Crystal & Symmetry & System & Functional & Remark & Mean outward displacement of first-shell atoms from the defect site [Å] & Maximum atomic displacement in the host lattice [Å] \\
\hline
CrCuGeS$_{4}$ & #12 & neutral V$_{Ge}$ center, 28-atom cell & r2SCAN & - & 0.066 & 0.151 \\
BaCaPt$_{2}$Ga$_{2}$ intermetallic & #164 & neutral Ca$_{Ga}$ center, 24-atom cell & r2SCAN & - & 0.193 & 0.364 \\
lithium barium antimonide LiBaSb & #194 & neutral V$_{Ba}$ center, 24-atom cell & PBEsol & - & -0.318 & 2.363 \\
tantalum cobalt silicide Ta$_{4}$CoSi & #124 & neutral V$_{Ta}$ center, 24-atom cell & r2SCAN & - & -0.100 & 0.253 \\
NiBi2PtO6 & R3 & neutral O vacancy (3-fold site), 30-atom cell & HSE06 & - & -0.045 & 0.256 \\
lanthanum tin antimonide La$_{10}$Sn$_{3}$Sb$_{3}$ & #189 & neutral V$_{Sn}$ center, 32-atom cell & r2SCAN & - & 0.017 & 0.132 \\
palladium nickel indium antimonide PdNi$_{2}$InSb & #156 & neutral Ni$_{Pd}$ center, 30-atom cell & r2SCAN & - & -0.049 & 0.090 \\
magnesium rhodium nickel carbide MgRh$_{2}$NiC & #123 & neutral V$_{Rh}$ center, 30-atom cell & r2SCAN & - & -0.091 & 0.156 \\
gold & #166 & neutral V$_{Au}$ center, 27-atom cell & r2SCAN+D3(BJ) & - & -0.056 & 0.061 \\
barium strontium zirconium oxide BaSr$_{3}$Zr$_{4}$O$_{12}$ & #6 & neutral V$_{O}$ center (site 1 of 8), 40-atom cell & r2SCAN & - & 0.022 & 0.060 \\
La$_{8}$As$_{3}$PS$_{4}$ & #166 & neutral As$_{S}$ center (site 2 of 2), 32-atom cell & r2SCAN & - & 0.017 & 0.037 \\
TiAuAl$_{2}$ intermetallic & #123 & neutral V$_{Au}$ center, 32-atom cell & r2SCAN & - & -0.027 & 0.030 \\
Mg$_{15}$Bi intermetallic & #187 & neutral V$_{Mg}$ center (site 4 of 5), 32-atom cell & r2SCAN & - & -0.034 & 0.103 \\
rock-salt GaP & Fm-3m & neutral Ga vacancy, 32-atom cell & r2SCAN & - & 0.144 & 0.144 \\
Mg3ScPt12 & P4/mmm & neutral Pt vacancy (site 2 of 5), 32-atom cell & r2SCAN & - & -0.023 & 0.034 \\
magnesium cadmium zinc telluride MgCd$_{2}$Zn$_{4}$Te$_{7}$ & #160 & neutral Mg$_{Zn}$ center (site 1 of 4), 42-atom cell & HSE06 & - & 0.098 & 0.113 \\
Fe2NiGa & F-43m & neutral Fe-on-Ga antisite, 32-atom cell & PBEsol & - & -0.033 & 0.069 \\
strontium lanthanum iron oxide Sr$_{3}$LaFe$_{4}$O$_{12}$ & #229 & neutral La$_{Sr}$ center, 40-atom cell & r2SCAN & - & -0.042 & 0.048 \\
Na2AgSbCl6 & R3 & neutral Sb vacancy, 40-atom cell & r2SCAN & - & 0.142 & 0.506 \\
Pt$_{4}$S$_{6}$SeTe & #156 & neutral V$_{Pt}$ center (site 4 of 4), 36-atom cell & r2SCAN+D3(BJ) & - & 0.083 & 0.280 \\
lanthanum yttrium rhodium silicide LaYRh$_{4}$Si$_{4}$ & #123 & neutral V$_{Y}$ center, 40-atom cell & r2SCAN & - & -0.013 & 0.044 \\
La$_{9}$ScSn$_{2}$ intermetallic & #123 & neutral V$_{La}$ center (site 1 of 4), 24-atom cell & PBEsol & - & -0.074 & 0.620 \\
Pd$_{4}$CuSn intermetallic & #12 & neutral V$_{Pd}$ center (next to 2 Cu, 7 Pd and 3 Sn), 36-atom cell & r2SCAN & - & -0.050 & 0.119 \\
tantalum niobium iron boride TaNbFe$_{2}$B$_{2}$ & #38 & neutral V$_{B}$ center (site 1 of 2), 30-atom cell & r2SCAN & - & 0.064 & 0.064 \\
Ni$_{2}$La$_{2}$GeAs & #187 & neutral Ge$_{As}$ center, 24-atom cell & r2SCAN & - & 0.007 & 0.007 \\
HfPt2NiSi4 & Pm & neutral Hf-on-Ni antisite, 32-atom cell & PBEsol & - & 0.098 & 0.469 \\
Al$_{2}$GaBAs$_{4}$ & #25 & neutral B$_{Ga}$ center, 64-atom cell & r2SCAN & - & -0.271 & 0.276 \\
lanthanum yttrium sulfide La$_{5}$Y$_{3}$S$_{8}$ & #166 & neutral V$_{La}$ center (site 1 of 3), 32-atom cell & r2SCAN & - & -0.028 & 0.028 \\
CoPd6Zn & P4/mmm & neutral Pd-on-Co antisite, 32-atom cell & r2SCAN & - & 0.032 & 0.033 \\
Pd$_{2}$Au$_{2}$AgCu$_{2}$ intermetallic & #12 & neutral V$_{Au}$ center, 28-atom cell & r2SCAN & - & -0.062 & 0.250 \\
TaTi$_{3}$C$_{2}$N$_{2}$ & #166 & neutral V$_{Ta}$ center, 32-atom cell & r2SCAN & - & 0.046 & 0.084 \\
vanadium selenide V$_{2}$Se$_{3}$ & #12 & neutral v$_{V}$ center (7-fold site), 30-atom cell & r2SCAN+D3(BJ) & doubtful & 0.053 & 0.312 \\